Calculated properties

Sn2Cs4Cl4IBr3 in Amm2, No. 38 was studied in MACE-MPA-0 (machine-learned potential) (remark: without LO-TO splitting), where its top zone-centre optical mode equals 278 cm-1. Within GGA-PBEsol, CoOsZrHf in F-43m, No. 216 (remark: without LO-TO splitting) is found to have a top zone-centre optical mode of 207 cm-1. Ga3Fe4Si in Im-3m, No. 229 was studied in MACE-MPA-0 (machine-learned potential) (remark: without LO-TO splitting), where its top zone-centre optical mode equals 315 cm-1. In4GeSb2Se in I-42m, No. 121 was studied in GGA-PBEsol (remark: without LO-TO splitting), where its top zone-centre optical mode equals 217 cm-1. Within GGA-PBEsol, Pb4CdSe5 in I4/mmm (remark: without LO-TO splitting) is found to have a top zone-centre optical mode of 169 cm-1. Within PET-OMat-S (machine-learned potential), WVTa2C3 in Cm, No. 8 (remark: without LO-TO splitting) is found to have a top zone-centre optical mode of 737 cm-1. Within PET-MAD-S 1.6 (machine-learned potential), InBiF6 in R-3, No. 148 (remark: without LO-TO splitting) is found to have a top zone-centre optical mode of 539 cm-1. Within MACE-MPA-0 (machine-learned potential), Ba4RhAu in C2/m (remark: without LO-TO splitting) is found to have a top zone-centre optical mode of 94 cm-1. Zr3Sr2O8 in C2/m, No. 12 was studied in GGA-PBEsol (remark: without LO-TO splitting), where its top zone-centre optical mode equals 637 cm-1. Within GGA-PBEsol, BiWTi2Zr4 in Amm2, No. 38 (remark: without LO-TO splitting) is found to have a top zone-centre optical mode of 228 cm-1. Within HSE, Zr3HfSb2As2 in P3m1, No. 156 (remark: without LO-TO splitting) is found to have a top zone-centre optical mode of 267 cm-1. Within GGA-PBEsol, Cs3SO4F in I4/mcm, No. 140 (remark: without LO-TO splitting) is found to have a top zone-centre optical mode of 1049 cm-1.